Calculated properties

Formula; System; Theory; Remark; Result
amorphous SiCN:H with a hydrogen content of 21 at.% (simulation cell Si₄₆N₃₂C₂₆H₂₈); one He atom, deepest energy well in a single cell, centered 2.37 Å from the closest atom of the undisturbed matrix, with a closest contact of 2.39 Å between He and H; r2SCAN on r2SCAN+rVV10 geometries; "not checked against measurements; the glass is a bond-switching model"; incorporation energy relative to the isolated gas species (negative if bound) 0.04 eV
β-Si₃N₄(0001) with 6.0 OH/nm² and 6.0 NH/nm²; reaction O-H* + Ru(EtCp)(dmpd) → O-Ru(EtCp)* + Hdmpd (Ru(EtCp)(dmpd) = (2,4-dimethylpentadienyl)(ethylcyclopentadienyl)ruthenium), 1.50 nm² supercell, gas pressure 10 Pa; transition-state theory on rev-vdW-DF2//r2SCAN+rVV10; "this method missed its lab check on sticking probabilities; the slab has a lower form"; "Arrhenius activation energy Ea with the adsorbed state as initial state, T = 250 °C 1.01 eV; base-10 logarithm of the unimolecular rate constant from the adsorbed state in s⁻¹ at 250 °C 2.8; lg(k_rev/s⁻¹), T = 250 °C 10.0; decadic logarithm of the reaction probability per incident molecule at 250 °C -10.0"
iron solute at the Σ5 (310)[001] coincidence-site-lattice symmetric tilt boundary in bcc molybdenum; lowest-energy interstitial site, one solute atom per 0.78 nm²; r²SCAN; this method missed its lab check; energy of the segregated solute minus that of the solute on a substitutional site in bulk Mo 0.40 eV
non-crystalline Si₄O₅N₂; one CO molecule, passing through a ring of 6 Si, 1 N and 5 O at one periodic cell's bottleneck, centred 1.98 Å from the nearest atom of the undisturbed structure, closest contact 2.39 Å between C of the gas and O of the glass; transition-state theory on r2SCAN+rVV10; "not checked against measurements; a learned potential made the glass; for the intact gas, which may also react with the glass; uncertain by an order of magnitude or more; a real film may be far more permeable"; "log10(P in mol/m/s/Pa) for the given cell, dilute-gas regime, 25 °C -42.4; log10(P in mol/m/s/Pa) for the given cell, dilute-gas regime, 200 °C -32.5; log10(P in mol/m/s/Pa) for the given cell, dilute-gas regime, 400 °C -27.4; log10(P in mol/m/s/Pa) for the given cell, dilute-gas regime, 900 °C -22.1"
Cu native-oxide surrogate, Cu₂O(100) with 5.6 bridging OH per square nanometer; "reaction Hf(OtBu)4 → Hf(OtBu)3* + OtBu* (with further changes of bonds; Hf(OtBu)4 = tetrakis(tert-butoxo)hafnium), simulation cell cross-section 1.43 nm²"; optB88-vdW//r2SCAN+rVV10; "r2SCAN+rVV10 missed its lab check on barriers; crowded by its periodic images; includes a rearrangement of the surface"; reaction barrier from the adsorbed state 0.73 eV
gaseous Ru(NMe2); name: (dimethylamido)ruthenium; ωB97M-V//ωB97X-D3(BJ); "not checked against measurements; a ground state's spin is unsure"; adiabatic ionization potential 6.75 eV
Si(100)-(2×1) with one OH and one H coadsorbed on each dimer in a non-alternating arrangement along the row; "N atom (in C8H25N4Zr; bonded to H, 2 C and Zr; donating an H bond to O) of reacted Zr(NMe2)4 (turned into C8H25N4Zr (with H from the slab, on O)), coverage 0.85 × 10¹⁴ cm⁻²"; r2SCAN on r2SCAN+rVV10 geometries; other products may be lower; "Bader effective charge of nitrogen in the ground state -1.21 e; atoms-in-molecules (AIM) charge on N with the core vacancy present and its charge counted -1.22 e; Bader electron gain ΔN of the adsorbate in response to core ionization (overestimates the transferred charge) 0.10"
gas-phase dissociative electron attachment e⁻ + SiHMe2Cl → SiHMeCl + CH3⁻; -; r2SCAN-D4//ωB97X-D3(BJ); not checked against measurements; thermochemical onset at 0 K 3.74 eV